DFT results

- Al4Mo3Ti9 (space group No. 123): DFT-r2SCAN mean atomic volume 16.1 Å^3/atom
- CSnV2 MAX phase: DFT-r2SCAN calculated electronic band gap 0.00 eV
- PbFCl-type zirconium oxide sulfide: DFT-r2SCAN incompressibility 179 GPa
- Ba4Bi2Te (space group No. 122), (310) face: DFT-r2SCAN surface energy per unit area 0.53 J/m^2
- AsS3Sb (space group No. 14): DFT-r2SCAN mass density 3.57 g/cm³, formation energy with respect to competing phases 17 meV per atom, crystal binding energy relative to isolated atoms 3.07 eV/atom [experimental value: density 3.92 g/cm³ (getchellite)]
- LiAu6Sn9 (space group P3m1), (0001) surface: DFT-r2SCAN surface energy per unit area 0.40 J/m^2
- Cs2S3Ti (space group No. 63), (001) face: r2SCAN+rVV10 surface energy per unit area 0.33 J/m^2
- Ni2Al2Si (space group P3m1): DFT-r2SCAN mass density 5.13 g/cm³, formation energy with respect to competing phases -10 meV per atom, crystal binding energy relative to isolated atoms 4.83 eV/atom, DOS at E_F 0.19 per eV per atom
- N3Nb2V (space group No. 194): DFT-r2SCAN E_form -1.30 eV/atom
- Lu6O42Rb8SnSr6Te7 (space group No. 148): DFT-r2SCAN E_form -2.36 eV/atom
- Ba2ThZr4N8 (space group I4/mmm): DFT-r2SCAN incompressibility 161 GPa
- FeNi (space group No. 51), (111) face: DFT-r2SCAN electron work function 4.67 eV
- Tl4SnS4 (space group C2/m): r2SCAN+rVV10 incompressibility 29 GPa
- Al3B8CuMn8 (space group No. 10), double counting: fixed, bands: r2scan, kelvin: 600: r2SCAN+DMFT at 600 K with a fixed double counting, paramagnetic DMFT bandgap E_g in the PM phase 0.0 eV, largest long-lived local moment along one axis in paramagnetic DMFT 0.43 μ_B, max. local √⟨m_z²⟩ (DMFT) 1.92 μ_B
- Al2LuO6Sc (space group No. 26), (211) face: DFT-r2SCAN surface energy per unit area 1.71 J/m^2
- MgPd5P4 (space group P2/m): r2SCAN+rVV10 E_form -0.41 eV/atom
- ScNi3H (space group Pm-3m), (111) surface, no spin: DFT-PBEsol electron work function 4.44 eV
- Ga3Ni8Ti5 (space group No. 221): DFT-PBEsol net magnetization 0.00 Bohr magnetons per atom
- Ni2Cu3Au4 (space group I4/mmm): DFT-r2SCAN E_form 0.01 eV/atom
- cupric molybdate (CuMoO4) (space group No. 109): r2SCAN+U net magnetization 0.00 Bohr magnetons per atom
- Fe11O20Ti4 (space group No. 15): r2SCAN+U mass density 4.81 g/cm³, formation energy with respect to competing phases 10 meV per atom
- IrLaS3 (space group No. 62): r2SCAN+rVV10 calculated lowest direct bandgap 1.05 eV
- AgF6NaSi (space group No. 33): DFT-r2SCAN mean atomic volume 12.7 Å^3/atom
- SSnZn (space group No. 12): r2SCAN+rVV10 net magnetization 0.00 Bohr magnetons per atom